First-principles data

Calculations on an Au interstitial in wurtzite AlN (P6_3mc, No. 186) (under the most favourable growth conditions for the dopant, Δμ_Au = 0 eV relative to the elemental phase) with r²SCAN with HSE06 band edges (remark: a lower state may be missing; an unsure finite-size correction; not checked against measurements) yield a formation energy (charge +2, Fermi level at VBM) of 5.16 eV.
With HSE06, we obtain for interstitial W in CaF2 (Fm-3m) (with the pure elements as reservoirs) (remark: a lower state may be missing; the guest may have taken a host atom's site; an unsure finite-size correction; a hybrid suits this metal reservoir poorly; not checked against measurements) a formation energy (charge +5, Fermi level at VBM) of -13.10 eV.
Calculations on a substitutional In impurity at the Ba site in tetragonal BaTiO3 (P4mm, No. 99) (optimal growth conditions for doping, In at -0.02 eV and Ba at -3.81 eV on a chemical-potential scale where the pure elements are 0) with r²SCAN with HSE06 band edges (remark: the perfect host is probably unstable at 0 K; not checked against measurements) yield a formation energy (charge +1, Fermi level at VBM) of -0.89 eV, a formation energy (charge 0, Fermi level at VBM) of 1.54 eV, a formation energy (charge -1, Fermi level at VBM) of 4.31 eV and a midgap formation energy of 0.76 eV.
With r²SCAN with HSE06 band edges, we obtain for a substitutional C impurity at the Si site in ordered Ge0.25Si0.75 (P-4m2, No. 115) (chemically ordered alloy, 1c position with a first shell of 4 Si at a mean radius of 2.36 Å, growth most favourable to this defect, μ − μ_element = -0.59 eV for C and 0 eV for Si) (remark: not checked against measurements) a formation energy (charge 0, Fermi level at VBM) of 2.21 eV and a midgap formation energy of 2.21 eV.
With r²SCAN with HSE06 band edges, we obtain for a Si interstitial in quartz-type GeO2 (under the most favourable growth conditions for the dopant, Δμ_Si = -3.78 eV relative to the elemental phase) (remark: a lower state may be missing; not checked against measurements) a formation energy (charge +1, Fermi level at VBM) of 1.88 eV.
With r²SCAN with HSE06 band edges, we obtain for a substitutional Li impurity at the Hf site in monoclinic HfO2 (optimal growth conditions for doping, Li at -2.77 eV and Hf at -9.21 eV on a chemical-potential scale where the pure elements are 0) (remark: not checked against measurements) a formation energy (charge -1, Fermi level at VBM) of 6.12 eV, a formation energy (charge -3, Fermi level at VBM) of 9.11 eV and a midgap formation energy of 0.58 eV.
With r²SCAN+rVV10 with HSE06 band edges, we obtain for a substitutional Sb impurity at the In site in cubic InAs (F-43m, No. 216) (optimal growth conditions for doping, Sb at -0.02 eV and In at -0.72 eV on a chemical-potential scale where the pure elements are 0) (remark: not checked against measurements) a formation energy (charge +2, Fermi level at VBM) of 0.19 eV and a midgap formation energy of 0.61 eV.
Calculations on a Ru interstitial in tetragonal PbTiO3 (P4mm, No. 99) (chemical potentials referenced to the elemental phases) with HSE06 (remark: a lower state may be missing; a hybrid suits this metal reservoir poorly; not checked against measurements) yield a formation energy (charge 0, Fermi level at VBM) of 2.78 eV.